HISS run on HfSiO4 (I41/amd), Mn on Hf's site, net spin 5 μB at charge +2 and 4 μB at charge +1 (remark: the spin is unsure; from an extrapolated curve; such values missed their lab check) finished: relaxation energy in charge state +2, from the equilibrium geometry of charge state +1 = 1.64 eV
hybrid DFT (HSE06) run on anatase TiO2 (I41/amd), N on O's site, net spin 1 μB at charge +4 and 2 μB at charge +3, in a metastable form at charge +4 (remark: it has rearranged away from the named sites; one charge is never the lowest (negative U); from an extrapolated curve; such values missed their lab check) finished: relaxation energy in charge state +3, from the equilibrium geometry of charge state +4 = 3.88 eV
DFT (r2SCAN) run on rutile GeO2 (P42/mnm), W on Ge's site, net spin 1 μB at charge +1 and 2 μB at charge 0 (remark: one charge would lose its carrier to a band; such values missed their lab check) finished: relaxation energy in charge state +1, from the equilibrium geometry of charge state 0 = 0.78 eV, Huang–Rhys factor in charge state +1, starting from the geometry of charge state 0 = 9.6, 1D effective phonon energy ħΩ, charge +1, +1/0 CCD = 77 meV, 1D effective phonon energy ħΩ, charge 0, +1/0 CCD = 75 meV, free-to-bound emission linewidth at 0 K (hole capture in charge state 0) = 0.60 eV
hybrid DFT (HSE06) run on tetragonal strontium titanium oxide (I4/mcm, tetragonal), Ru_Ti, total magnetization (μB): 1 for q = -1, 0 for q = -2 (remark: depends on the cell's size; may include a distortion of the host itself; such values missed their lab check) finished: relaxation energy in charge state -1, from the equilibrium geometry of charge state -2 = 0.64 eV, Huang–Rhys factor in charge state -1, starting from the geometry of charge state -2 = 12, 1D effective phonon energy ħΩ, charge -1, -1/-2 CCD = 37 meV, relaxation energy in charge state -2, from the equilibrium geometry of charge state -1 = 0.63 eV, Huang–Rhys factor in charge state -2, starting from the geometry of charge state -1 = 12, 1D effective phonon energy ħΩ, charge -2, -1/-2 CCD = 37 meV
DD-r2SCAN run on zinc-blende boron nitride, Ni_B, total magnetization (μB): 2 for q = -1, 1 for q = -2 (remark: such values missed their lab check) finished: relaxation energy in charge state -1, from the equilibrium geometry of charge state -2 = 0.48 eV, Huang–Rhys factor in charge state -1, starting from the geometry of charge state -2 = 5.3, 1D effective phonon energy ħΩ, charge -1, -1/-2 CCD = 76 meV, relaxation energy in charge state -2, from the equilibrium geometry of charge state -1 = 0.46 eV, Huang–Rhys factor in charge state -2, starting from the geometry of charge state -1 = 5.1, 1D effective phonon energy ħΩ, charge -2, -1/-2 CCD = 74 meV
HISS run on elemental silicon (Si), Si_i-Al_Si associate, total magnetization (μB): 1 for q = +2, 0 for q = +1 (remark: it has rearranged away from the named sites; such values missed their lab check) finished: relaxation energy in charge state +2, from the equilibrium geometry of charge state +1 = 0.01 eV, Huang–Rhys factor in charge state +2, starting from the geometry of charge state +1 = 0.31, 1D effective phonon energy ħΩ, charge +2, +2/+1 CCD = 35 meV, relaxation energy in charge state +1, from the equilibrium geometry of charge state +2 = 0.01 eV, Huang–Rhys factor in charge state +1, starting from the geometry of charge state +2 = 0.31, 1D effective phonon energy ħΩ, charge +1, +2/+1 CCD = 35 meV
hybrid DFT (HSE06) run on β-trisilicon tetranitride, P_Si-Ge_Si associate, total magnetization (μB): 0 for q = +1, 1 for q = 0 (remark: one charge is never the lowest (negative U); such values missed their lab check) finished: relaxation energy in charge state +1, from the equilibrium geometry of charge state 0 = 1.55 eV, Huang–Rhys factor in charge state +1, starting from the geometry of charge state 0 = 32, 1D effective phonon energy ħΩ, charge +1, +1/0 CCD = 44 meV, relaxation energy in charge state 0, from the equilibrium geometry of charge state +1 = 1.03 eV, Huang–Rhys factor in charge state 0, starting from the geometry of charge state +1 = 22, 1D effective phonon energy ħΩ, charge 0, +1/0 CCD = 41 meV
HISS run on cubic Sc2O3 (Ia-3), interstitial H, net spin 0 μB at charge +1 and 1 μB at charge 0 (remark: one charge is never the lowest (negative U); from an extrapolated curve; such values missed their lab check) finished: relaxation energy in charge state 0, from the equilibrium geometry of charge state +1 = 4.09 eV
DFT (r2SCAN) run on monoclinic gallia, K_Ga, Ga site with O coordination number 6 and average bond distance 2.00 Å, supercell moment 1 μB for charge +1, 0 μB for charge 0 (remark: the same atoms are lower as another defect; from an extrapolated curve; such values missed their lab check) finished: relaxation energy in charge state +1, from the equilibrium geometry of charge state 0 = 0.61 eV, Huang–Rhys factor in charge state +1, starting from the geometry of charge state 0 = 14
DFT (r2SCAN) run on monoclinic hafnium dioxide, La_Hf-C_O associate, at the O site with 4 Hf neighbors (average distance 2.20 Å), spin moment 0 μB in the -1 charge state and 1 μB in the -2 charge state, with the -2 charge state in a metastable structure (remark: a lower electronic state was found; such values missed their lab check) finished: relaxation energy in charge state -1, from the equilibrium geometry of charge state -2 = 1.79 eV, Huang–Rhys factor in charge state -1, starting from the geometry of charge state -2 = 48, 1D effective phonon energy ħΩ, charge -1, -1/-2 CCD = 34 meV, 1D effective phonon energy ħΩ, charge -2, -1/-2 CCD = 27 meV
DFT (r2SCAN) run on 4H-carborundum, V_Si-Ga_Si associate, Si(h)–Si(h) pair, M = 1 μB (q = 0), M = 2 μB (q = -1), metastable at q = -1 (remark: the same atoms are lower as another defect; may be a broken-symmetry spin state; the spin is unsure; the pair isn't bound at some charges; such values missed their lab check) finished: relaxation energy in charge state 0, from the equilibrium geometry of charge state -1 = 0.20 eV, Huang–Rhys factor in charge state 0, starting from the geometry of charge state -1 = 3.2, 1D effective phonon energy ħΩ, charge 0, 0/-1 CCD = 46 meV, relaxation energy in charge state -1, from the equilibrium geometry of charge state 0 = 0.23 eV, Huang–Rhys factor in charge state -1, starting from the geometry of charge state 0 = 3.6, 1D effective phonon energy ħΩ, charge -1, 0/-1 CCD = 49 meV
HISS run on hexagonal lanthanum(III) oxide (P-3m1, trigonal), Cr_La, M_tot = 4 μ_B at q = -1, M_tot = 5 μ_B at q = -2, metastable state at q = -1 (remark: one charge is never the lowest (negative U); the spin is unsure; such values missed their lab check) finished: relaxation energy in charge state -1, from the equilibrium geometry of charge state -2 = 1.61 eV, Huang–Rhys factor in charge state -1, starting from the geometry of charge state -2 = 44, 1D effective phonon energy ħΩ, charge -1, -1/-2 CCD = 33 meV, relaxation energy in charge state -2, from the equilibrium geometry of charge state -1 = 1.17 eV, Huang–Rhys factor in charge state -2, starting from the geometry of charge state -1 = 46, 1D effective phonon energy ħΩ, charge -2, -1/-2 CCD = 21 meV
DD-r2SCAN run on quartz (silicon dioxide) (P3221, trigonal), V_O-C_Si associate, M_tot = 0 μ_B at q = 0, M_tot = 1 μ_B at q = -1, metastable state at q = 0 (remark: it has rearranged away from the named sites; such values missed their lab check) finished: relaxation energy in charge state 0, from the equilibrium geometry of charge state -1 = 1.69 eV, Huang–Rhys factor in charge state 0, starting from the geometry of charge state -1 = 42, 1D effective phonon energy ħΩ, charge 0, 0/-1 CCD = 35 meV, relaxation energy in charge state -1, from the equilibrium geometry of charge state 0 = 1.77 eV, Huang–Rhys factor in charge state -1, starting from the geometry of charge state 0 = 38, 1D effective phonon energy ħΩ, charge -1, 0/-1 CCD = 41 meV
HISS run on gallium(III) nitride (GaN), H_i-Sn_Ga associate, M_tot = 0 μ_B at q = +2, M_tot = 1 μ_B at q = +1, metastable state at q = +2 (remark: one charge is never the lowest (negative U); the pair isn't bound at some charges; such values missed their lab check) finished: relaxation energy in charge state +2, from the equilibrium geometry of charge state +1 = 1.62 eV
HISS run on InGaZnO4 (P2/m), Li on Zn's site next to Li on Zn's site, with its cations ordered, net spin 1 μB at charge -1 and 0 μB at charge -2 (remark: the pair isn't bound at some charges; such values missed their lab check) finished: relaxation energy in charge state -1, from the equilibrium geometry of charge state -2 = 1.66 eV, Huang–Rhys factor in charge state -1, starting from the geometry of charge state -2 = 60, 1D effective phonon energy ħΩ, charge -1, -1/-2 CCD = 25 meV, relaxation energy in charge state -2, from the equilibrium geometry of charge state -1 = 1.77 eV, Huang–Rhys factor in charge state -2, starting from the geometry of charge state -1 = 48, 1D effective phonon energy ħΩ, charge -2, -1/-2 CCD = 34 meV
DD-r2SCAN run on hafnium zirconate (HfZrO4) (Pc, monoclinic), V_O-Sc_Hf associate, at an O site coordinated by 2 Hf and 2 Zr (mean distance 2.19 Å), magnetic moment 1 μB in charge state -2 and 0 μB in charge state -3, metastable configuration in charge state -3 (remark: the pair isn't bound at some charges; such values missed their lab check) finished: relaxation energy in charge state -2, from the equilibrium geometry of charge state -3 = 0.76 eV, Huang–Rhys factor in charge state -2, starting from the geometry of charge state -3 = 17, 1D effective phonon energy ħΩ, charge -2, -2/-3 CCD = 34 meV, relaxation energy in charge state -3, from the equilibrium geometry of charge state -2 = 0.66 eV, Huang–Rhys factor in charge state -3, starting from the geometry of charge state -2 = 15, 1D effective phonon energy ħΩ, charge -3, -2/-3 CCD = 33 meV
DD-r2SCAN run on cubic diamond (carbon), O_C, total magnetization (μB): 0 for q = 0, 1 for q = -1 (remark: the spin is unsure; may be a broken-symmetry spin state; such values missed their lab check) finished: relaxation energy in charge state 0, from the equilibrium geometry of charge state -1 = 0.23 eV, Huang–Rhys factor in charge state 0, starting from the geometry of charge state -1 = 3.3, 1D effective phonon energy ħΩ, charge 0, 0/-1 CCD = 70 meV, relaxation energy in charge state -1, from the equilibrium geometry of charge state 0 = 0.16 eV, Huang–Rhys factor in charge state -1, starting from the geometry of charge state 0 = 2.6, 1D effective phonon energy ħΩ, charge -1, 0/-1 CCD = 62 meV
hybrid DFT (HSE06) run on calcium difluoride (CaF2) (Fm-3m, cubic), V_F, total magnetization (μB): 1 for q = 0, 0 for q = -1 (remark: such values missed their lab check) finished: relaxation energy in charge state 0, from the equilibrium geometry of charge state -1 = 1.29 eV, Huang–Rhys factor in charge state 0, starting from the geometry of charge state -1 = 30, 1D effective phonon energy ħΩ, charge 0, 0/-1 CCD = 36 meV, relaxation energy in charge state -1, from the equilibrium geometry of charge state 0 = 1.19 eV, Huang–Rhys factor in charge state -1, starting from the geometry of charge state 0 = 27, 1D effective phonon energy ħΩ, charge -1, 0/-1 CCD = 36 meV
HISS run on rutile SnO2 (P42/mnm), N on O's site, net spin 2 μB at charge +1 and 1 μB at charge 0 (remark: one charge is never the lowest (negative U); such values missed their lab check) finished: relaxation energy in charge state +1, from the equilibrium geometry of charge state 0 = 1.18 eV, Huang–Rhys factor in charge state +1, starting from the geometry of charge state 0 = 39, 1D effective phonon energy ħΩ, charge +1, +1/0 CCD = 26 meV, relaxation energy in charge state 0, from the equilibrium geometry of charge state +1 = 1.63 eV, Huang–Rhys factor in charge state 0, starting from the geometry of charge state +1 = 41, 1D effective phonon energy ħΩ, charge 0, +1/0 CCD = 36 meV
DD-r2SCAN run on cubic yttrium(III) oxide (Ia-3, cubic), Si_Y, at the Y site with 6 O neighbors (average distance 2.28 Å), spin moment 1 μB in the 0 charge state and 0 μB in the -1 charge state, with the -1 charge state in a metastable structure (remark: one charge is never the lowest (negative U); a lower electronic state was found; such values missed their lab check) finished: relaxation energy in charge state 0, from the equilibrium geometry of charge state -1 = 0.97 eV, Huang–Rhys factor in charge state 0, starting from the geometry of charge state -1 = 27, 1D effective phonon energy ħΩ, charge 0, 0/-1 CCD = 30 meV, relaxation energy in charge state -1, from the equilibrium geometry of charge state 0 = 0.80 eV, Huang–Rhys factor in charge state -1, starting from the geometry of charge state 0 = 21, 1D effective phonon energy ħΩ, charge -1, 0/-1 CCD = 29 meV
DD-r2SCAN run on sapphire (aluminium oxide), Ag_Al, total magnetization (μB): 1 for q = +1, 2 for q = 0 (remark: such values missed their lab check) finished: relaxation energy in charge state +1, from the equilibrium geometry of charge state 0 = 1.10 eV, Huang–Rhys factor in charge state +1, starting from the geometry of charge state 0 = 16, 1D effective phonon energy ħΩ, charge +1, +1/0 CCD = 59 meV, relaxation energy in charge state 0, from the equilibrium geometry of charge state +1 = 1.26 eV, Huang–Rhys factor in charge state 0, starting from the geometry of charge state +1 = 18, 1D effective phonon energy ħΩ, charge 0, +1/0 CCD = 61 meV
DFT (r2SCAN) run on cadmium(II) telluride (CdTe), Pb_Cd, total magnetization (μB): 1 for q = +1, 0 for q = 0 (remark: such values missed their lab check) finished: relaxation energy in charge state +1, from the equilibrium geometry of charge state 0 = 0.17 eV, Huang–Rhys factor in charge state +1, starting from the geometry of charge state 0 = 14, 1D effective phonon energy ħΩ, charge +1, +1/0 CCD = 11 meV, relaxation energy in charge state 0, from the equilibrium geometry of charge state +1 = 0.19 eV, Huang–Rhys factor in charge state 0, starting from the geometry of charge state +1 = 15, 1D effective phonon energy ħΩ, charge 0, +1/0 CCD = 12 meV
HISS run on rhombohedral perovskite lanthanum aluminum oxide, Cu_Al, total magnetization (μB): 1 for q = -1, 0 for q = -2 (remark: such values missed their lab check) finished: relaxation energy in charge state -1, from the equilibrium geometry of charge state -2 = 1.28 eV, Huang–Rhys factor in charge state -1, starting from the geometry of charge state -2 = 32, 1D effective phonon energy ħΩ, charge -1, -1/-2 CCD = 35 meV, relaxation energy in charge state -2, from the equilibrium geometry of charge state -1 = 1.25 eV, Huang–Rhys factor in charge state -2, starting from the geometry of charge state -1 = 32, 1D effective phonon energy ħΩ, charge -2, -1/-2 CCD = 34 meV
DD-r2SCAN run on aluminium nitride (AlN), V_Al-Sc_Al associate, total magnetization (μB): 3 for q = 0, 2 for q = -1 (remark: the spin is unsure; such values missed their lab check) finished: relaxation energy in charge state 0, from the equilibrium geometry of charge state -1 = 0.69 eV, Huang–Rhys factor in charge state 0, starting from the geometry of charge state -1 = 14, 1D effective phonon energy ħΩ, charge 0, 0/-1 CCD = 41 meV, relaxation energy in charge state -1, from the equilibrium geometry of charge state 0 = 0.84 eV, Huang–Rhys factor in charge state -1, starting from the geometry of charge state 0 = 17, 1D effective phonon energy ħΩ, charge -1, 0/-1 CCD = 42 meV
HISS run on aluminium arsenide (AlAs), V_As, total magnetization (μB): 0 for q = +1, 1 for q = 0 (remark: one charge is never the lowest (negative U); such values missed their lab check) finished: relaxation energy in charge state +1, from the equilibrium geometry of charge state 0 = 0.67 eV, Huang–Rhys factor in charge state +1, starting from the geometry of charge state 0 = 43, 1D effective phonon energy ħΩ, charge +1, +1/0 CCD = 15 meV, relaxation energy in charge state 0, from the equilibrium geometry of charge state +1 = 0.48 eV, Huang–Rhys factor in charge state 0, starting from the geometry of charge state +1 = 31, 1D effective phonon energy ħΩ, charge 0, +1/0 CCD = 15 meV
DD-r2SCAN run on cuprite dicopper oxide, Mg_Cu, total magnetization (μB): 0 for q = +1, 1 for q = 0 (remark: it has rearranged away from the named sites; such values missed their lab check) finished: relaxation energy in charge state +1, from the equilibrium geometry of charge state 0 = 0.16 eV, Huang–Rhys factor in charge state +1, starting from the geometry of charge state 0 = 10, 1D effective phonon energy ħΩ, charge +1, +1/0 CCD = 13 meV, relaxation energy in charge state 0, from the equilibrium geometry of charge state +1 = 0.12 eV, Huang–Rhys factor in charge state 0, starting from the geometry of charge state +1 = 8.0, 1D effective phonon energy ħΩ, charge 0, +1/0 CCD = 11 meV
DFT (r2SCAN) run on zinc(II) oxide (ZnO), Ru_Zn, M_tot = 0 μ_B at q = +2, M_tot = 1 μ_B at q = +1, metastable state at q = +1 (remark: a lower electronic state was found; from an extrapolated curve; such values missed their lab check) finished: relaxation energy in charge state +1, from the equilibrium geometry of charge state +2 = 0.83 eV, Huang–Rhys factor in charge state +1, starting from the geometry of charge state +2 = 25
DFT (r2SCAN) run on zinc-blende SiGe (F-43m), B on Ge's site next to a vacancy of Ge, an ordered alloy, net spin 0 μB at charge -1 and 1 μB at charge -2, in a metastable form at charge -1 (remark: the same atoms are lower as another defect; the spin is unsure; the pair isn't bound at some charges; such values missed their lab check) finished: relaxation energy in charge state -1, from the equilibrium geometry of charge state -2 = 0.12 eV, Huang–Rhys factor in charge state -1, starting from the geometry of charge state -2 = 5.3, 1D effective phonon energy ħΩ, charge -1, -1/-2 CCD = 22 meV, relaxation energy in charge state -2, from the equilibrium geometry of charge state -1 = 0.13 eV, Huang–Rhys factor in charge state -2, starting from the geometry of charge state -1 = 5.4, 1D effective phonon energy ħΩ, charge -2, -1/-2 CCD = 24 meV
HISS run on c-indium sesquioxide, N_i, total magnetization (μB): 1 for q = +2, 2 for q = +1 (remark: such values missed their lab check) finished: relaxation energy in charge state +2, from the equilibrium geometry of charge state +1 = 3.11 eV
DD-r2SCAN run on gallium(III) arsenide (GaAs), F_As, total magnetization (μB): 0 for q = +2, 1 for q = +1 (remark: one charge is never the lowest (negative U); such values missed their lab check) finished: relaxation energy in charge state +2, from the equilibrium geometry of charge state +1 = 0.55 eV, Huang–Rhys factor in charge state +2, starting from the geometry of charge state +1 = 40, 1D effective phonon energy ħΩ, charge +2, +2/+1 CCD = 13 meV, relaxation energy in charge state +1, from the equilibrium geometry of charge state +2 = 0.37 eV, Huang–Rhys factor in charge state +1, starting from the geometry of charge state +2 = 27, 1D effective phonon energy ħΩ, charge +1, +2/+1 CCD = 13 meV
DD-r2SCAN run on germanium (Ge), V_Ge-V_Ge associate, total magnetization (μB): 2 for q = -2, 1 for q = -3 (remark: the spin is unsure; a lower electronic state was found; less sure for a partly filled level; such values missed their lab check) finished: relaxation energy in charge state -2, from the equilibrium geometry of charge state -3 = 0.04 eV, Huang–Rhys factor in charge state -2, starting from the geometry of charge state -3 = 4.0, 1D effective phonon energy ħΩ, charge -2, -2/-3 CCD = 10 meV, relaxation energy in charge state -3, from the equilibrium geometry of charge state -2 = 0.04 eV, Huang–Rhys factor in charge state -3, starting from the geometry of charge state -2 = 5.1, 1D effective phonon energy ħΩ, charge -3, -2/-3 CCD = 9 meV
DD-r2SCAN run on zinc-blende GaP (F-43m), P on Ga's site, net spin 0 μB at charge 0 and 1 μB at charge -1 (remark: such values missed their lab check) finished: relaxation energy in charge state 0, from the equilibrium geometry of charge state -1 = 0.31 eV, Huang–Rhys factor in charge state 0, starting from the geometry of charge state -1 = 12, 1D effective phonon energy ħΩ, charge 0, 0/-1 CCD = 25 meV, relaxation energy in charge state -1, from the equilibrium geometry of charge state 0 = 0.29 eV, Huang–Rhys factor in charge state -1, starting from the geometry of charge state 0 = 12, 1D effective phonon energy ħΩ, charge -1, 0/-1 CCD = 23 meV